Calculated properties

Calculations on LiLuNiSn (F-43m, No. 216) with HSE06 yield a calculated minimum vertical gap between the valence and conduction bands of 1.09 eV, a calculated Eg (with SOC) of 0.53 eV and a calculated minimum direct band gap with spin-orbit coupling of 1.06 eV.
Calculations on WMoO6 (P21/c, No. 14) with HSE06 yield a calculated minimum vertical gap between the valence and conduction bands of 1.69 eV, a calculated Eg (with SOC) of 1.61 eV and a calculated minimum direct band gap with spin-orbit coupling of 1.63 eV.
With HSE06, we obtain for Cd2Sn2AsP3 (C2) a calculated minimum vertical gap between the valence and conduction bands of 0.97 eV, a calculated Eg (with SOC) of 0.94 eV and a calculated minimum direct band gap with spin-orbit coupling of 0.94 eV.
With HSE06, we obtain for K2SnSbH (P21/m) a calculated minimum vertical gap between the valence and conduction bands of 0.95 eV, a calculated Eg (with SOC) of 0.91 eV and a calculated minimum direct band gap with spin-orbit coupling of 0.91 eV.